Simulation summary

The (100) surface of DyRuAsO (P4/nmm) (4.0 Å film) was studied in SOGGA, where its surface formation energy equals 1.6 J/m^2.
The (10-10) facet of V2TiBaO8 (P-3m1, No. 164) (9.5 Å film) was studied in GW (G0W0 from r2SCAN), where its theoretical bandgap energy equals 5.7 eV.